Task: estimate the ωB97X-D3(BJ) result for gaseous BMe2(Me-amd)⁻ (doublet, anion of: (N,N'-dimethylacetamidinato)dimethylborane) (remark: the ion is at best metastable).
Answer: distance from central B to ligand C 1.634 Å, distance from central B to ligand N 1.595 Å, angle C-B-C 113 degrees, smallest ∠(C–B–N) 114 degrees, widest C–B–N angle 115 degrees and angle N-B-N 83 degrees